Simulation summary

InGaNSb (#8), using the InAlNSb cell parameters
functional: vdW-DF-cx
remark: doubtful
density of states within about 0.2 eV of the Fermi level: 0.221 states/eV per atom

W2MoGeSi5 (Cm), +3% biaxial strain in the (100) plane
functional: DFT (r2SCAN)
volume: 14.4 Å³/atom

RbYS₂ (#166)
functional: DFT (PBE)
lowest optical phonon at the zone centre (negative if imaginary): 72.54 cm⁻¹

LiCuCl₂ (#166)
functional: r²SCAN+D3(BJ)
mean electron effective mass: 0.40 m_e